- (010) VSn2 surface [Fddd], 9.5 Å thick layer: PBEsol computed band gap 0.00 eV
- (100) TiAl3-type VPd3 surface, 3.8 Å thick layer: PBE+rVV10L computed band gap 0.00 eV